Computed values

vacant Si site near the interface between a SiO<sub>2</sub> overlayer and Si<sub>0.75</sub>Ge<sub>0.25</sub>(110) constrained to the in-plane lattice of Si, 6.5 Å from interface 2 on the Si<sub>0.75</sub>Ge<sub>0.25</sub> side, at a site with 2 Ge and 2 Si nearest neighbours
functional: r²SCAN
remark: one site in one model; one charge is only metastable; a nearby site is lower; a lower state of another sort isn't counted; the defect moves or rebonds away from this site; the same calculation in HSE06 missed its lab check
Fermi level position above the Si<sub>0.75</sub>Ge<sub>0.25</sub> VBM where the stable charge state changes between -2 and -3: 0.89 eV

Pt on Si's site near the interface of pseudomorphic Si0.75Ge0.25 on Si(001), 1.9 Å into the Si from interface 1, at a site bonded to 4 Si
functional: r²SCAN
remark: one site in one model
Fermi level position above the Si<sub>0.75</sub>Ge<sub>0.25</sub> VBM where the stable charge state changes between 0 and -1: 0.44 eV

P substituting for Si, plus added H, near the interface of the HfO<sub>2</sub>/SiO<sub>2</sub> stack on Si<sub>0.75</sub>Ge<sub>0.25</sub>(001) strained to Si, 2.1 Å into the Si<sub>0.75</sub>Ge<sub>0.25</sub> from interface 1, its upper (001) face against SiO<sub>2</sub>
functional: HSE06
remark: one site in one model; one charge is only metastable; includes a wider rearrangement of the stack; its depth differs with its charge; this method missed its lab check
Fermi level position above the Si<sub>0.75</sub>Ge<sub>0.25</sub> VBM where the stable charge state changes between +2 and +1: -0.27 eV
Fermi level position above the Si<sub>0.75</sub>Ge<sub>0.25</sub> VBM where the stable charge state changes between +2 and 0: -0.53 eV
Fermi level position above the Si<sub>0.75</sub>Ge<sub>0.25</sub> VBM where the stable charge state changes between +1 and 0: -0.79 eV